Simulation summary

At the DFT-HSE06 level, Cu2GaBTe4 (I-4, tetragonal) (+0.5% uniaxial strain along [100]) shows a calculated band-gap energy of 1.6 eV.

At the DFT-r2SCAN level, SiCN2 (Pmn2_1, orthorhombic) (+1% biaxial strain in the (001) plane) (remark: without LO-TO splitting) shows a maximum zone-center phonon frequency (no LO-TO splitting) of 1178 cm⁻¹.

At the PBEsol+SOC level, MnNbAl (P63/mmc) (on the lattice of TiNbAl) shows a highest spin magnetic moment among all atomic sites of 2.920 Bohr magnetons and a largest orbital moment magnitude on any atom of 0.032 Bohr magnetons.

At the rMS-RPBEl level, Ta5W3 (P4/mmm, tetragonal) shows a volume per atom of 17 Å3/atom.

At the DFT-r2SCAN level, Zr5C (R-3m, rhombohedral) shows a wavenumber of the lowest-lying optical phonon at the Brillouin zone centre (negative if imaginary) of 39.94 cm⁻¹.

At the r2SCAN+D3(BJ)-ATM level, Pt2AgZn (P4/mmm) shows a volume per atom of 15 Å3/atom.

At the DFT-r2SCAN level, Ge2SnSSe2 (I4mm, tetragonal) shows a D_calc of 5.256 g/cm3, a nearest-neighbor distance averaged over all atoms of 2.601 Å and an average distance from Ge to its 6 nearest neighbors of 2.871 Å.

At the r2SCAN+SOC level, Tl3VSe4 (I-43m, cubic) shows a volume per atom of 30 Å3/atom.